Computed values

Rb2PaWO6 (space group Fm-3m) by r²SCAN -> nearest neighbours (W–O) 1.97 Å, nearest neighbours (Pa–O) 2.21 Å, nearest neighbours (Rb–O) 2.96 Å
CoIr3 (space group Pmmm, No. 47) by r²SCAN -> nearest neighbours (Ir–Ir) 2.61 Å, nearest neighbours (Co–Ir) 2.65 Å
potassium hydrogen cyanamide (space group P212121, No. 19) by r²SCAN+rVV10 -> nearest neighbours (N–H) 1.03 Å, nearest neighbours (C–N) 1.19 Å, nearest neighbours (K–N) 2.80 Å
SrCe2O4 (space group Pnma, No. 62) by r²SCAN+U -> nearest neighbours (Ce–O) 2.30 Å, nearest neighbours (Sr–O) 2.68 Å
Pb2Pa2S7 (space group Imm2, No. 44) by r²SCAN -> nearest neighbours (Pb–S) 2.64 Å, nearest neighbours (Pa–S) 2.68 Å
CaIn2Bi (space group I-4m2) by r²SCAN+rVV10 -> nearest neighbours (Ca–In) 3.34 Å, nearest neighbours (In–Bi) 3.34 Å
CeOsP2 (space group R-3m) by r²SCAN -> nearest neighbours (Os–P) 2.45 Å, nearest neighbours (Ce–P) 2.82 Å
Ag3SiP7 (space group P21/m, No. 11) by r²SCAN -> nearest neighbours (P–P) 2.18 Å, nearest neighbours (Si–P) 2.37 Å, nearest neighbours (Ag–P) 2.48 Å
K2TaF6 (space group P42/mnm) by r²SCAN -> nearest neighbours (Ta–F) 1.98 Å, nearest neighbours (K–F) 2.58 Å
LiErIn2Cl6 (space group P21/c, No. 14) by r²SCAN+rVV10 -> nearest neighbours (Li–Cl) 2.54 Å, nearest neighbours (Er–Cl) 2.59 Å, nearest neighbours (In–Cl) 3.19 Å
Mn3AlB4 (space group Pmmm, No. 47) by r²SCAN -> nearest neighbours (B–B) 1.75 Å, nearest neighbours (Mn–B) 2.16 Å, nearest neighbours (Al–B) 2.28 Å
K9BiP4S16 (space group P21212, No. 18) by r²SCAN+rVV10 -> nearest neighbours (P–S) 2.02 Å, nearest neighbours (Bi–S) 2.84 Å, nearest neighbours (K–S) 3.16 Å
CuZn2GeSe4 (space group I-42m, No. 121) by r²SCAN -> nearest neighbours (Cu–Se) 2.39 Å, nearest neighbours (Zn–Se) 2.47 Å, nearest neighbours (Ge–Se) 2.57 Å
ErFe5P3 (space group Pnma, No. 62) by r²SCAN -> nearest neighbours (Fe–P) 2.27 Å, nearest neighbours (Er–P) 2.80 Å
Zr3RhIr2 (space group Immm) by r²SCAN -> nearest neighbours (Zr–Ir) 2.73 Å, nearest neighbours (Zr–Rh) 2.73 Å
InSbO4 (space group Cmmm) by r²SCAN -> nearest neighbours (Sb–O) 1.94 Å, nearest neighbours (In–O) 2.11 Å
Fe2Ni9Au (space group P4/mmm, No. 123) by r²SCAN -> nearest neighbours (Fe–Ni) 2.45 Å, nearest neighbours (Ni–Ni) 2.46 Å, nearest neighbours (Ni–Au) 2.52 Å
rhodium trifluoride (space group Cmc21, No. 36) by r²SCAN -> nearest neighbours (Rh–F) 1.95 Å
PdSe2 (space group Pbcn) by r²SCAN -> nearest neighbours (Se–Se) 2.49 Å, nearest neighbours (Pd–Se) 2.57 Å
C26H34N2O4 (space group P-1, No. 2) by r²SCAN+rVV10 -> nearest neighbours (C–H) 1.08 Å, nearest neighbours (C–O) 1.25 Å, nearest neighbours (C–C) 1.36 Å, nearest neighbours (C–N) 1.39 Å
RbCuSb2Se4·H2O (space group Pnma, No. 62) by r²SCAN -> nearest neighbours (O–H) 0.97 Å, nearest neighbours (Cu–Se) 2.45 Å, nearest neighbours (H–Se) 2.53 Å, nearest neighbours (Sb–Se) 2.55 Å, nearest neighbours (Rb–O) 2.96 Å
Ba5Sb3Cl (space group P63/mcm) by r²SCAN+rVV10 -> nearest neighbours (Ba–Cl) 3.24 Å, nearest neighbours (Ba–Sb) 3.47 Å
Ni2RhSi2 (space group C2/m) by r²SCAN -> nearest neighbours (Ni–Si) 2.20 Å, nearest neighbours (Rh–Si) 2.36 Å
Na3MgRu2O6 (space group P-1, No. 2) by r²SCAN -> nearest neighbours (Ru–O) 2.01 Å, nearest neighbours (Mg–O) 2.03 Å, nearest neighbours (Na–O) 2.26 Å
Sr2CaMg2 (space group P21/m, No. 11) by r²SCAN -> nearest neighbours (Mg–Mg) 3.04 Å, nearest neighbours (Ca–Mg) 3.31 Å, nearest neighbours (Sr–Mg) 3.50 Å
BaNi2F6 (space group P-31m, No. 162) by r²SCAN+U -> nearest neighbours (Ni–F) 2.01 Å, nearest neighbours (Ba–F) 2.60 Å
sodium trisilicate (space group C2/c, No. 15) by r²SCAN -> nearest neighbours (Si–O) 1.59 Å, nearest neighbours (Na–O) 2.31 Å
ScNb2B4 (space group Immm) by r²SCAN -> nearest neighbours (B–B) 1.83 Å, nearest neighbours (Nb–B) 2.41 Å, nearest neighbours (Sc–B) 2.48 Å
Tl3MnPa2S6 (space group C2/m, No. 12) by r²SCAN+rVV10 -> nearest neighbours (Mn–S) 2.63 Å, nearest neighbours (Pa–S) 2.74 Å, nearest neighbours (Tl–S) 3.17 Å
Y2ScPd2 (space group P4/mbm) by r²SCAN -> nearest neighbours (Pd–Pd) 2.85 Å, nearest neighbours (Y–Pd) 2.91 Å, nearest neighbours (Sc–Pd) 2.92 Å
K3Ce2HgS6 (space group C2/m) by r²SCAN+rVV10 -> nearest neighbours (Hg–S) 2.55 Å, nearest neighbours (Ce–S) 2.73 Å, nearest neighbours (K–S) 3.11 Å
Rh12ZnB6 (space group Im-3, No. 204) by r²SCAN -> nearest neighbours (B–B) 1.82 Å, nearest neighbours (Rh–B) 2.08 Å, nearest neighbours (Rh–Zn) 2.71 Å